According to rev-vdW-DF2//r2SCAN+rVV10, tricarbonyl(2,3-dimethylbutadiene)ruthenium adsorbed on pristine amorphous HfO2 (1.19 nm² cell) (remark: this method missed its lab check on desorption; one patch of a glass that a learned potential made) has a molecular adsorption energy (negative if bound) of -1.02 eV.